Simulation summary

When rock-salt CaO with 1 Be for Ca in 16 formula units (stress-free, space group R3m, pseudocubic axes a ≤ b ≤ c) is calculated with GGA-PBEsol (remark: not checked against measurements; includes local shifts around the defects), the average a-axis polar displacement of calcium atoms is 0.031 Å, the avg. Ca polar shift ∥ b is 0.031 Å, the average c-axis polar displacement of calcium atoms is 0.031 Å and the ionic polarisation (point-charge model, formal valences) is 13.8 μC cm⁻².